Simulation summary

| crystal | space group | system | theory | remark | result |
|---|---|---|---|---|---|
| zinc blende indium(III) phosphide | #216 | Si_In-V_In, charge -2, Cs symmetry, local vibrational mode: the highest of 6 found about its light atoms, mainly a stretch of P-Si | PBEsol at r2SCAN's lattice | further local modes may be missing | harmonic frequency calculated in the 64-atom host supercell with one k-point 434 cm-1 |
| short-circuited SrIrO3/PbZr0.5Ti0.5O3/SrIrO3 (001) capacitor with a tetragonal P4mm film and SrO-terminated electrodes | - | 17 cation planes thick, ending in (Zr,Ti)O2, ordered alloy, cubic perovskite SrIrO3 strained to fit the film, abrupt single-domain model, planes counted from the interface that the polarization points away from | r2SCAN+rVV10 | not checked against measurements | mean net Bader charge on the cations of cation layer 1 2.46 e; mean net Bader charge on the cations of cation layer 2 1.41 e; mean net Bader charge on the cations of cation layer 3 2.47 e; mean net Bader charge on the cations of cation layer 4 1.41 e; mean net Bader charge on the cations of cation layer 5 2.47 e; mean net Bader charge on the cations of cation layer 6 1.41 e |
| reaction AlH2(dmap)* → AlH(dmap)* + H* on Al-terminated θ-CuAl2(001) | - | dmap: 1-dimethylamino-2-propoxide | rev-vdW-DF2 | this method puts whole depositions too far uphill | ΔE_rxn (species adsorbed separately) 0.32 eV |
| amorphous MoO3 with 4.1 OH per nm² (a model of molybdenum's native oxide) | - | reaction O-H* + HfCl4 → O-HfCl3* + HCl at a full inhibitor layer of butylphosphonic acid (bound by BuPO3H2 + OH* → PC4H10O3* + H2O; 3.4 per nm²), less one molecule per cell,, 1.46 nm² cell | rev-vdW-DF2//r2SCAN+rVV10 | not checked against measurements; from a constrained structure, not a true saddle; one patch of a glass that a learned potential made; the reference layer relaxed to a lower form | saddle-point energy relative to the isolated reactants -0.56 eV; activation barrier from the adsorbed state 0.42 eV; transition-state destabilization by the inhibitor (positive if raised), inhibited minus uninhibited surface at their respective best sites -0.07 eV |
| interstitial H in amorphous In-Zn oxide (In:Zn = 5:1) | - | Fermi level at the conduction band minimum, against ½H2 | HSE06 | a learned potential made the glass; not checked against measurements | standard deviation of the defect formation energy across sites (q = +1) 0.26 eV; site-to-site standard deviation of the defect formation energy (q = -1, hydride only for q = -1) 0.36 eV |
| gas-phase ion-pair dissociation e⁻ + SiH2FI → SiH2F⁺ + I⁻ + e⁻ | - | - | CCSD(T)//ωB97X-D3(BJ) | not checked against measurements | thermochemical threshold E_th(0 K) 8.35 eV |
| gaseous TaS | - | name: tantalum monosulfide | ωB97M-V//ωB97X-D3(BJ) | not checked against measurements; includes a large, rough spin-orbit shift; a ground state's spin is unsure; spin-contaminated | adiabatic electron affinity EA_ad 1.16 eV |
| amorphous In-Ga-Zn oxide (In:Ga:Zn = 2:1:1) | - | In atom (bonded to 5 O at 2.02 to 2.15 Å), defect-free, quenched sample 7 | LAK on r2SCAN geometries | such values missed their lab check, which had only other elements; a learned potential made the glass | ¹¹⁵In quadrupole coupling C_Q (eQV_zz/h) -50 MHz |
| amorphous HfO2 with 6.7 OH per nm² | - | reaction O-H* + Hf(MeCp)2Me(OMe) → O-Hf(MeCp)2(OMe)* + CH4 (Hf(MeCp)2Me(OMe) = methoxo(methyl)bis(methylcyclopentadienyl)hafnium) at a full inhibitor layer of trimethoxy(propyl)silane (bound by Si(nPr)(OMe)3 + H* → SiC5H13O2* + CH4O; 2.5 per nm²), less one molecule per cell,, 1.19 nm² cell | r2SCAN+rVV10 | a spectator ligand has slipped on or left its metal; one patch of a glass that a learned potential made | d_TS(H–C), reacting atoms 1.61 Å; d_TS(Hf–O), reacting atoms 2.08 Å; d_TS(O–H), reacting atoms 1.04 Å; d_TS(Hf–C), reacting atoms 2.59 Å |
| intermediate in the aqueous cleavage of the Si-N bond of Si(OPO(OH)2)(OH)2-NHSiH3 (a cluster model of nitride in phosphoric acid) by HF with H3O⁺ | - | 3 further explicit waters, etchant at 1 mol/L, its parts already together, associative path; at this point: adduct | B3LYP-D4/C-PCM | - | Si–N_LG distance (LG: leaving group) 1.980 Å; d(Si–F) of the new bond 1.686 Å; ∠(new ligand–central atom–leaving group) 179 degrees |
| wurtzite aluminum nitride | - | Si_Al-N_i, ground-state structure at each charge state q | DD-r2SCAN | the pair may not be bound; not checked against measurements | P_min (q = +2, E_F at VBM), lowest principal value of the elastic dipole tensor P_ij (P > 0 for expansion) 2.0 eV; intermediate principal value of the force dipole tensor (elastic dipole, positive for dilation of the crystal) in the +2 charge state, E_F at the valence band top 11.6 eV; maximum principal elastic dipole, charge +2, E_F − E_VBM = 0 (positive for expansion) 22.1 eV |
| addition channel of the gas-phase MoO2Br2 + N2H4 reaction leading to MoO(NH2NH)(OH)Br2 | - | - | ωB97M-V//ωB97X-D3(BJ) | not checked against measurements | H(TS) − H(separated reactants) at 298 K on the singlet (S = 0) surface 59.7 kJ/mol |